Calculated properties

InGaZnO4 in the R3m structure with 25% Tl occupancy of the Zn positions (dopant density 3.1×10²¹ cm⁻³), crystal with Ga and Zn in separate layers, periodic array of neutral dopants, at the undoped r2SCAN lattice, no spin-orbit coupling by HSE06 on r2SCAN geometries (remark: not checked against measurements; unreliable, as the coarse k-mesh may polarize the carriers falsely; its carriers are neither clearly free nor bound) → spin splitting at the top of the valence band (E_minority − E_majority) 0.123 eV
Sn-doped AlAs (F-43m, 6.25% of Al sites substituted, 1.4×10²¹ cm⁻³), periodic array of neutral dopants, at the undoped r2SCAN lattice, no spin-orbit coupling by HSE06 on r2SCAN geometries (remark: not checked against measurements; unreliable, as the coarse k-mesh may polarize the carriers falsely) → spin splitting at the top of the valence band (E_minority − E_majority) 0.010 eV, CBM spin splitting (minority − majority) 0.105 eV
MgZnO2 (Pmc21) with Ce on 12.5% of the Mg sites (2.6×10²¹ cm⁻³), ordered alloy, periodic array of neutral dopants, at the undoped r2SCAN lattice, no spin-orbit coupling by HSE06 on r2SCAN geometries (remark: not checked against measurements; unreliable, as the coarse k-mesh may polarize the carriers falsely) → spin splitting at the top of the valence band (E_minority − E_majority) 0.000 eV, CBM spin splitting (minority − majority) 0.025 eV